Computed values

Na2MnSn3O8 (R3m) by r²SCAN → maximum longitudinal piezoelectric stress coefficient 0.50 C m⁻², d33,max 10.3 pC/N, largest shear component of the piezoelectric tensor dij 22.6 pC/N, dh 5.0 pC/N, minimum principal converse piezoelectric coefficient d with the field along the polar axis -0.9 pC/N, max. clamped-film piezoelectric constant e31,f 0.74 C m⁻²
wurtzite LiBr (P63mc) by r²SCAN → maximum longitudinal piezoelectric stress coefficient 0.29 C m⁻², d33,max 16.3 pC/N, highest longitudinal piezoelectric g constant 327.2 mV m/N, largest shear component of the piezoelectric tensor dij 22.0 pC/N, dh 0.3 pC/N, maximum thickness-extensional electromechanical coupling k_t² 5.5 %